Calculations on an (100)-oriented 180° domain boundary in polar orthorhombic ZrO2, space group Pca2_1 (unflipped tetragonal pattern, half-cell-shifted polar layers, under 0% (a) and -3% (b) strain orthogonal to the polar axis) with HSE06 on r2SCAN+rVV10 geometries (remark: not checked against measurements) yield a wall energy of 409.6 mJ/m² and a barrier for the whole wall to move one step (with oxygen staying in its cation tetrahedron) of 2.8 mJ/m².